Task: estimate the PET-OMAD-S+D3(BJ) (machine-learned potential) result for Cs2Au2I3Cl3 in Fmm2 (-2.4% uniaxial strain along [001]).
Answer: energy relative to the unstrained cell 2.501 meV/atom and uniaxial stress, positive in tension -1.095 GPa

Task: estimate the EAM (force field) result for monoclinic W₅Mo₂ in C2/m (-1.6% biaxial strain in the (010) plane).
Answer: energy relative to the unstrained cell 14.11 meV/atom and mean in-plane stress, positive in tension -9.165 GPa

Task: estimate the PET-OMat-S (machine-learned potential) result for trigonal TiCrN₂ in P3m1 (-0.75% uniaxial strain along [0001]).
Answer: energy relative to the unstrained cell 0.097 meV/atom and uniaxial stress, positive in tension 0.059 GPa

Task: estimate the PET-OMat-S+D3(BJ) (machine-learned potential) result for rutile-type ZrO₂ (-2.25% biaxial strain in the (001) plane, other dimensions held).
Answer: energy relative to the unstrained cell 18.18 meV/atom and mean in-plane stress, positive in tension -10.56 GPa

Task: estimate the PET-OMat-S (machine-learned potential) result for Mo4GaTe8 in F-43m (+2% biaxial strain in the (001) plane, other dimensions held).
Answer: energy relative to the unstrained cell 8.659 meV/atom and mean in-plane stress, positive in tension 2.561 GPa

Q: What does PET-OMat-S (machine-learned potential) give for trigonal WMoN₂ in P3̄m1 (+3% uniaxial strain along [0001], other dimensions held)?
A: The energy relative to the unstrained cell is 20.44 meV/atom and the uniaxial stress, positive in tension is 20.61 GPa.

Task: estimate the PET-OMat-S (machine-learned potential) result for orthorhombic Na₃BiO₄ in Cmmm (-2.4% biaxial strain in the (001) plane).
Answer: energy relative to the unstrained cell 6.333 meV/atom and mean in-plane stress, positive in tension -3.373 GPa

Task: estimate the GFN1-xTB (tight binding) result for trigonal Ga₃P₂As in P3m1 (-1.6% biaxial strain in the (0001) plane).
Answer: energy relative to the unstrained cell 5.451 meV/atom and mean in-plane stress, positive in tension -2.445 GPa

Task: estimate the GGA-PBE result for rhombohedral Y₂ScAlN₄ in R3̄m (+1.5% biaxial strain in the (10-10) plane).
Answer: energy relative to the unstrained cell 5.638 meV/atom and mean in-plane stress, positive in tension 4.731 GPa

Q: What does PET-OMAD-S+D3(BJ) (machine-learned potential) give for orthorhombic Cd₃Se₂Te in Cmc2₁ (-3.6% uniaxial strain along [100])?
A: The energy relative to the unstrained cell is 4.787 meV/atom and the uniaxial stress, positive in tension is -1.449 GPa.

Task: estimate the MACE-MPA-0 (machine-learned potential) result for tetragonal Ba₄Hf₃ZrO₁₀S₂ in P4mm (-1% biaxial strain in the (001) plane).
Answer: energy relative to the unstrained cell 2.946 meV/atom and mean in-plane stress, positive in tension -2.828 GPa

Task: estimate the PET-OMAD-S (machine-learned potential) result for monoclinic HfWO₅ in Pm (-1.2% uniaxial strain along [001]).
Answer: energy relative to the unstrained cell 0.495 meV/atom and uniaxial stress, positive in tension -0.909 GPa